rev-vdW-DF2 predicts that SiI adsorbed on the (110) facet of Mo₃Si with Si as the terminating layer has a d_min(Si_ads-Si_surf) of 2.49 Å, a nearest-neighbour Si_ads–Mo_surf distance of 2.50 Å and an intramolecular Si–I bond length of the adsorbed species of 2.46 Å.